When a (0001) film of Co (about 8 Å thick, with Pd for the outermost Co) is calculated with PBEsol, the work function is 5.20 eV.
We ran PBEsol on the (101) surface plane of LaFe$_2$P$_2$ in I4/mmm, no. 139 (film 10.7 angstroms in thickness) (remark: doubtful) and found that its work function is 4.63 eV.
When a free-standing 2D crystal of NbWTe4 in Cm (1 layer) is calculated with rVV10, the work function is 5.07 eV.
When CoSi (P213) is measured, the work function is 4.87 eV (polycrystal). When the (001) surface plane of B20 cobalt monosilicide in P2$_1$3, no. 198 (film 6.6 angstroms in thickness) is calculated with r2SCAN, the work function is 4.52 eV.
We ran PBEsol on the (110) surface plane of CrTi$_3$ZrN$_5$ in I4mm, no. 107 (film 6.4 angstroms in thickness) and found that its work function is 2.96 eV.
When a sheet of 1T-TiSSe in P3m1 (2 layers) is calculated with PBEsol, the work function is 5.55 eV.
When the (100) surface plane of rutile chromium dioxide in P4$_2$/mnm, no. 136 (film 11.1 angstroms in thickness) is calculated with vdW-DF-cx, the work function is 6.03 eV.
We ran LDA on a sheet of MoReSe4 in Cm (3 layers) and found that its work function is 4.50 eV.
We ran revPBE on the (100) surface of Co2ZrSi2 in I4/mmm (7.4 Å film) and found that its work function is 4.41 eV.
We ran optB88-vdW on the (100) surface of WMoSi4 in C2/m (15.7 Å film) and found that its work function is 4.55 eV.
We ran AM05 on the (10-10) surface of MgIn5 in P-62m (5.0 Å film) and found that its work function is 3.81 eV.
We ran PBE on the (11$\bar{2}$0) surface plane of C$_7$Si in P3m1, no. 156 (film 6.6 angstroms in thickness) and found that its work function is 5.06 eV.